Simulation summary

[HSE06] Ca3S2Te (P-3m1, #164): calculated band gap = 2.07 eV